{"formula": "double perovskite AlO6Sr2Ta", "sg": "Fm-3m", "case": "Lu-on-Sr substitution (LuSr), substituted fraction x = 1/8", "xc": "SevenNet-l3i5 (machine-learned potential)", "substitutional energy [eV]": 0.26}
{"formula": "ZrPd5Zn4 intermetallic", "sg": "P4/mmm", "xc": "GGA-PBEsol", "cell volume per atom [Å³ per atom]": 14.5}
{"formula": "FeNi2 intermetallic", "sg": "P-62m", "case": "(10-10)-oriented surface, 17.6-Å-thick slab", "xc": "HSE12", "remark": "doubtful: it includes the strain energy of another functional's geometry", "surface energy σ [J m⁻²]": 1.43}
{"formula": "HfPdAgAl intermetallic", "sg": "F-43m", "xc": "r2SCAN+D3(BJ)-ATM+SOC", "D(E) averaged from about 0.2 eV below to about 0.2 eV above E_F [states/eV per atom]": 0.379, "⟨v_F⟩ [10⁵ m/s]": 5.332}
{"formula": "Cu6BiO8 (copper bismuth oxide)", "sg": "Fm-3m", "case": "neutral interstitial Cu (Cu_i), 30-site supercell", "xc": "r²SCAN", "D(E) averaged from about 0.4 eV below to about 0.4 eV above E_F [states/eV per atom]": 0.571}
{"formula": "Ba2Sc2CuAgSe6", "sg": "Pm", "xc": "r²SCAN", "hole effective mass (harmonic mean over directions) [m₀]": 0.608, "energy of mixing ΔE_mix (reference states: BaScCuSe3 and BaScAgSe3, both in space group P21/m) [meV atom⁻¹]": 8.725}
{"formula": "BaAu2GaSi", "sg": "P4/nmm", "case": "(100) surface, 6.8 Å film", "xc": "GGA-PBEsol", "calculated E_gap [eV]": 0.00}
{"formula": "NiMoF6 (nickel molybdenum fluoride)", "sg": "R-3", "xc": "r2SCANh", "calculated occupied-unoccupied gap [eV]": 1.705, "largest single-site spin moment (m_max) [μB]": 1.778}
{"formula": "Mo2RuSe4 (molybdenum ruthenium selenide)", "sg": "P-1", "case": "Te-on-Se substitution (TeSe) (site 4 of 4), substituted fraction x = 1/16", "expt.": "undoped Mo2RuSe4 (Chevrel phase, R-3): band gap 1.3 eV", "xc": "r2SCAN+D3(BJ)", "calculated largest energy gap near the Fermi level [eV]": 0.540, "calculated occupied-unoccupied gap [eV]": 0.540}
{"formula": "GdPt2Si2 (gadolinium platinum silicide)", "sg": "P4/nmm", "case": "(100)-oriented surface, 6.3-Å-thick slab", "xc": "MACE-MPA-0 (machine-learned potential)", "surface energy σ [J m⁻²]": 1.25}
{"formula": "AsGa4InSb4", "sg": "Cm", "case": "(010)-oriented surface, 4.3-Å-thick slab", "xc": "HISS", "calculated E_gap [eV]": 1.79}
{"formula": "KAlTi2O6 (potassium aluminum titanium oxide)", "sg": "C2/c", "case": "(110)-oriented surface, 13.5-Å-thick slab", "xc": "HSE", "average nearest-neighbour interatomic distance [angstrom]": 1.862, "slab thickness d between the centres of the outermost atoms [angstrom]": 13.07, "smallest interatomic separation [angstrom]": 1.732}